Calculations on Nb6AlGa (space group Pm-3) with r2SCAN yield a DOS within ~0.4 eV of E_F of 1.173 states/eV per atom and an excess enthalpy over a mechanical mixture of Pm-3n Nb3Al and Pm-3n Nb3Ga of -3.196 meV per atom.
Calculations on HfTiCu2Ge4 (space group P4mm, no. 99) with HSE06 yield a DOS within ~0.4 eV of E_F of 0.336 states/eV per atom.
With PBEsol, we obtain for gadolinium on the lanthanum site in rhombohedral perovskite LaCuO3 (sublattice concentration 1/8) a DOS within ~0.4 eV of E_F of 0.265 states/eV per atom, a near-E_F spin polarization of -0.21 %, a net spin magnetic moment per cell of 6.973 μ_B and a largest on-site spin moment of 6.881 μ_B.
With r2SCAN, we obtain for the neutral gold vacancy in Sc4AuSeS2 (space group P2/m, no. 10) (supercell of 32 atoms) a DOS within ~0.4 eV of E_F of 0.567 states/eV per atom.
With PBEsol, we obtain for HfTa5W6 (space group Immm, no. 71) a DOS within ~0.4 eV of E_F of 0.861 states/eV per atom, a Hill shear modulus of 74.25 GPa, a polycrystalline Young's modulus (Hill) of 202.5 GPa, a Poisson's ratio (Voigt–Reuss–Hill average) of 0.363, a v_L (polycrystal) of 4.374 km s⁻¹ and a transverse elastic wave velocity in the polycrystal of 2.026 km s⁻¹.
Calculations on Ti2C (space group Fd-3m) with r²SCAN+D3(BJ)-ATM yield a DOS within ~0.4 eV of E_F of 0.497 states/eV per atom.
Calculations on TaTiPtAl3 (space group P63mc, no. 186) with HSE06 yield a DOS within ~0.4 eV of E_F of 0.496 states/eV per atom.
With BEEF-vdW, we obtain for oxygen on the nitrogen site (site 1 of 3) in ScHf4N5 (space group C2/m, no. 12) (sublattice concentration 1/15) a DOS within ~0.4 eV of E_F of 0.297 states/eV per atom.
With PBEsol, we obtain for silver on the copper site in Co2PtCu2 (space group C2/m, no. 12) (sublattice concentration 1/14) a DOS within ~0.4 eV of E_F of 0.910 states/eV per atom, a near-E_F spin polarization of -53.83 %, a net spin magnetic moment per cell of 24.01 μ_B and a largest on-site spin moment of 1.701 μ_B.
Calculations on yttrium on the scandium site in ScPdSi (space group P31m, no. 157) (sublattice concentration 1/9) with r²SCAN+SOC yield a DOS within ~0.4 eV of E_F of 0.492 states/eV per atom.
Calculations on the neutral copper vacancy (next to 8 Cu and 2 Ni) in LaNiCu11 (space group P-1, no. 2) (supercell of 26 atoms) with PBEsol yield a DOS within ~0.4 eV of E_F of 0.401 states/eV per atom.
Calculations on TaWMoP3 (space group Pmm2, no. 25) with r²SCAN+D3(BJ)+SOC yield a DOS within ~0.4 eV of E_F of 0.349 states/eV per atom.
With optB88-vdW, we obtain for SrZn2Al5 (space group Immm, no. 71) (remark: doubtful) a DOS within ~0.4 eV of E_F of 0.286 states/eV per atom.
Calculations on Pd10AgAu (space group P4/mmm, no. 123) with HSE03 yield a DOS within ~0.4 eV of E_F of 1.062 states/eV per atom.
Calculations on Ni3Cu4 (space group R3m, no. 160) with r2SCAN yield a DOS within ~0.4 eV of E_F of 0.708 states/eV per atom, a near-E_F spin polarization of -51.92 % and a largest on-site spin moment of 0.732 μ_B.
Calculations on cadmium on the niobium site in A15 Nb3Ir (sublattice concentration 1/24) with PBEsol yield a DOS within ~0.4 eV of E_F of 0.735 states/eV per atom.
With LDA, we obtain for Y8FeSb3Te4 (space group R-3m) a DOS within ~0.4 eV of E_F of 0.573 states/eV per atom.
Calculations on ZrSnSSe3 (space group P1, no. 1) with optPBE-vdW yield a DOS within ~0.4 eV of E_F of 0.321 states/eV per atom.
Calculations on neutral interstitial calcium in SrCa2Zn2Si2 (space group R-3m, no. 166) (supercell of 28 atoms) with HSE06 yield a DOS within ~0.4 eV of E_F of 0.324 states/eV per atom.
Calculations on indium on the aluminum site (5-fold site) in Ca2Au4AgAl3 (space group C222, no. 21) (sublattice concentration 1/9) with PBEsol yield a DOS within ~0.4 eV of E_F of 0.410 states/eV per atom.
With PBEsol, we obtain for Ge substituting for C (site 3 of 3) in Sn3Si4C3 (space group P1) (1 in 9) a DOS within ~0.4 eV of E_F of 0.177 states/eV per atom.
With r2SCAN, we obtain for scandium on the niobium site in A15 Nb3Al (space group Pm-3n, no. 223) (sublattice concentration 1/24) a DOS within ~0.4 eV of E_F of 1.093 states/eV per atom.
Calculations on La4ZrTi3Si4 (space group I-42m, no. 121) with r2SCAN yield a DOS within ~0.4 eV of E_F of 1.116 states/eV per atom and an excess enthalpy over a mechanical mixture of P4/nmm LaZrSi and P4/nmm LaTiSi of 8.477 meV per atom.
Calculations on Zn substituting for Ge in BaMg2AgGe (space group I4mm) (1 in 5) with LDA yield a DOS within ~0.4 eV of E_F of 0.506 states/eV per atom.